Computed values

At the PBEsol on HSE06 geometries level, Na_Al in AlN (charge 0, spin 1, about Cs symmetry, nucleus: N with 4 Al at 1.87 to 1.90 Å, 2.85 Å from the atom with the most spin, mean of 2 alike) shows an isotropic ¹⁴N hfcc of 1.10 MHz, a ¹⁴N anisotropic hyperfine constant b (A∥ = a + 2b) of 1.68 MHz, a ¹⁴N NQCC of -0.10 MHz and a Voronoi atomic spin population ρ of 0.062 electrons.